Computed values

At the r²SCAN+rVV10 with HSE06 band edges level, Nb$_{4}$N$_{5}$(100) (I4/m)/YVO$_{4}$(100) (I4$_{1}$/amd) (remark: this method failed a lab check: a barrier's change between two metals on one substrate) shows an electron barrier of 0.28 eV and a hole barrier of 4.17 eV.
According to r2SCAN, crystalline PtRu on amorphous HfO2 with 7 O/nm² between them (remark: a learned potential made the glass; this method failed its lab check) has an effective work function of 6.013 eV.
According to r²SCAN+rVV10 with HSE06 band edges, RuAl(100) (Pm$\bar{3}$m)/Ba$_{2}$SnO$_{4}$(001) (I4/mmm) (remark: this method failed a lab check: a barrier's change between two metals on one substrate) has an electron barrier of 1.11 eV and a hole barrier of 3.31 eV.
According to r²SCAN+rVV10, GaPO$_{4}$(01$\bar{1}$2) (berlinite structure) with a Ru(0001) overlayer (remark: this method failed a lab check: a work of adhesion's change between two substrates) has a work of separation of 1.31 J/m², a work of adhesion (at most twice the metal's surface energy) of 1.31 J/m² and a contact angle of 127 degrees.
At the r²SCAN+rVV10 level, the Y$_{2}$O$_{3}$(110) (Ia$\bar{3}$)/GeTe(11$\bar{2}$0) (R3m) interface shows a work of separation of 0.82 J/m², a shortest distance across of 1.84 Å and an interface dipole of -1.92 eV.
According to r²SCAN+rVV10 with HSE06 band edges, the InOF(011) (Fddd)/Y$_{2}$GeO$_{5}$(10$\bar{1}$) (C2/c) heterojunction has a valence offset (film less substrate) of -0.24 eV and a conduction offset (film less substrate) of -2.96 eV.
According to r²SCAN+rVV10 with HSE06 band edges, the Sb(01$\bar{1}$2)/single-layer phosphorene junction (remark: this method failed a lab check: a barrier's change between two contacts, against spectra) has an electron barrier of 0.51 eV and a hole barrier of 1.007 eV.
According to r²SCAN+rVV10, the V$_{2}$AlC(0001) (P6$_{3}$/mmc)/ZrTe(11$\bar{2}$0) (P$\bar{6}$m2) interface has a work of separation of 2.90 J/m², a shortest distance across of 2.58 Å and a contact potential of 1.18 eV.